Calculated properties

Compound; Space group; Case; Theory; Calculated VBM–CBM gap [eV]
scandium monotelluride; P6₃/mmc; at p = 4.5 GPa; DFT-HSE06; 0.0